Computed values

Task: estimate the DFT (PBEsol) result for a neutral Ge vacancy in Si3Ge3N8 (space group R3) (28-atom cell).
Answer: average outward breathing displacement of the defect's nearest neighbours 0.001 angstrom and greatest distance moved by any host atom 0.124 angstrom

Q: What does DFT (PBEsol) give for the v_Al[0] defect in tetragonal AlTlF4 (space group I4/mcm) (simulation box of 24 atoms)?
A: The average outward breathing displacement of the defect's nearest neighbours is 0.176 angstrom and the greatest distance moved by any host atom is 1.133 angstrom.

Q: What does DFT (PBEsol) give for the v_O[0] defect (site 3 of 4) in orthorhombic Zr2PbBaO6 (space group Amm2) (simulation box of 30 atoms)?
A: The average outward breathing displacement of the defect's nearest neighbours is 0.125 angstrom and the greatest distance moved by any host atom is 0.452 angstrom.

Task: estimate the rev-vdW-DF2 result for a neutral N vacancy (site 7 of 8) in ScB7N8 (space group Cm) (48-atom cell).
Answer: average outward breathing displacement of the defect's nearest neighbours -0.027 angstrom and greatest distance moved by any host atom 0.062 angstrom

Task: estimate the DFT (PBE) result for the v_Al[0] defect in orthorhombic Al2YLuO6 (space group Imm2) (simulation box of 40 atoms).
Answer: average outward breathing displacement of the defect's nearest neighbours 0.120 angstrom and greatest distance moved by any host atom 0.294 angstrom

Q: What does DFT-LDA give for the In_As[0] defect (site 1 of 5) in orthorhombic Ga5In3As8 (space group Amm2) (simulation box of 32 atoms)?
A: The average outward breathing displacement of the defect's nearest neighbours is 0.099 angstrom and the greatest distance moved by any host atom is 0.155 angstrom.

Task: estimate the DFT (PBEsol) result for a neutral N vacancy (next to 2 In and 4 Sc) in YSc3InN5 (space group Cm) (30-atom cell).
Answer: average outward breathing displacement of the defect's nearest neighbours 0.057 angstrom and greatest distance moved by any host atom 0.157 angstrom

Task: estimate the DFT-LDA result for the v_Si[0] defect in tetragonal SnSiO4 (space group P-42_1m) (simulation box of 24 atoms).
Answer: average outward breathing displacement of the defect's nearest neighbours 0.156 angstrom and greatest distance moved by any host atom 0.681 angstrom

Task: estimate the r2SCAN meta-GGA result for the Si_Ni[0] defect in monoclinic NiRuSi2 (space group P2_1) (simulation box of 32 atoms).
Answer: average outward breathing displacement of the defect's nearest neighbours 0.040 angstrom and greatest distance moved by any host atom 0.217 angstrom

Q: What does DFT (PBEsol) give for the Ta_Nb[0] defect in rhombohedral NbTaLi2O6 (space group R3) (simulation box of 40 atoms)?
A: The average outward breathing displacement of the defect's nearest neighbours is 0.001 angstrom and the greatest distance moved by any host atom is 0.035 angstrom.

Task: estimate the DFT (PBEsol) result for the Si_Ta[0] defect (site 2 of 2) in tetragonal NbTa3Si4C8 (space group I-4m2) (simulation box of 32 atoms).
Answer: average outward breathing displacement of the defect's nearest neighbours -0.139 angstrom and greatest distance moved by any host atom 0.140 angstrom

Task: estimate the DFT (PBE) result for the Al_As[0] defect in rhombohedral Al2PAs (space group R3m) (28-atom supercell under +1.2% (0001) biaxial strain ({111} of the parent cubic lattice)).
Answer: average outward breathing displacement of the defect's nearest neighbours 0.096 angstrom and greatest distance moved by any host atom 0.111 angstrom

Task: estimate the DFT (PBEsol) result for a neutral Ta vacancy (site 2 of 2) in Hf2Ta3C5 (space group C2/m) (30-atom cell).
Answer: average outward breathing displacement of the defect's nearest neighbours 0.083 angstrom and greatest distance moved by any host atom 0.155 angstrom

Q: What does DFT (PBEsol) give for the v_C[0] defect in trigonal Ta4CN (space group P-3m1) (simulation box of 24 atoms)?
A: The average outward breathing displacement of the defect's nearest neighbours is 0.016 angstrom and the greatest distance moved by any host atom is 0.017 angstrom.

Task: estimate the DFT (PBEsol) result for the v_Ti[0] defect (site 1 of 2) in hexagonal PbHgTi4C2 (space group P-6m2) (simulation box of 32 atoms).
Answer: average outward breathing displacement of the defect's nearest neighbours 0.088 angstrom and greatest distance moved by any host atom 0.088 angstrom

Q: What does DFT (PBEsol) give for the v_Ba[0] defect (7-fold site) in orthorhombic Ga4Ba7As9 (space group Pmmn) (simulation box of 40 atoms)?
A: The average outward breathing displacement of the defect's nearest neighbours is -0.030 angstrom and the greatest distance moved by any host atom is 0.419 angstrom.

Q: What does DFT (PBEsol) give for the v_Hg[0] defect in rhombohedral ZnHgO2 (space group R3m) (simulation box of 28 atoms)?
A: The average outward breathing displacement of the defect's nearest neighbours is -0.006 angstrom and the greatest distance moved by any host atom is 0.250 angstrom.

Task: estimate the DFT (PBEsol) result for a neutral Hf vacancy (4-fold site) in Hf8C5 (space group R-3m) (26-atom cell).
Answer: average outward breathing displacement of the defect's nearest neighbours 0.093 angstrom and greatest distance moved by any host atom 0.117 angstrom

Task: estimate the DFT (PBE) result for the v_Ta[0] defect in orthorhombic Ti3TaSi4 (space group Pmmm) (simulation box of 32 atoms).
Answer: average outward breathing displacement of the defect's nearest neighbours -0.066 angstrom and greatest distance moved by any host atom 0.094 angstrom

Task: estimate the rVV10 result for the v_Se[0] defect (site 3 of 3) in trigonal Ga4TeSe3 (space group P3m1) (simulation box of 32 atoms).
Answer: average outward breathing displacement of the defect's nearest neighbours 0.113 angstrom and greatest distance moved by any host atom 0.584 angstrom

Task: estimate the DFT (PBEsol) result for the v_Si[0] defect (site 2 of 2) in trigonal Al3Ti3Si2C4 (space group P3m1) (simulation box of 48 atoms).
Answer: average outward breathing displacement of the defect's nearest neighbours 0.013 angstrom and greatest distance moved by any host atom 0.207 angstrom

Task: estimate the r2SCAN meta-GGA result for the v_Th[0] defect in rhombohedral Co17Th2 (space group R-3m) (simulation box of 38 atoms).
Answer: average outward breathing displacement of the defect's nearest neighbours -0.043 angstrom and greatest distance moved by any host atom 0.083 angstrom

Task: estimate the DFT-LDA result for a neutral O vacancy (site 1 of 2) in GaAl3O6 (space group R3) (40-atom cell).
Answer: average outward breathing displacement of the defect's nearest neighbours -0.069 angstrom and greatest distance moved by any host atom 0.500 angstrom

Task: estimate the DFT (PBE) result for the v_Sr[0] defect in tetragonal Cu2CaSrO4 (space group I4/mmm) (simulation box of 32 atoms).
Answer: average outward breathing displacement of the defect's nearest neighbours 0.077 angstrom and greatest distance moved by any host atom 0.254 angstrom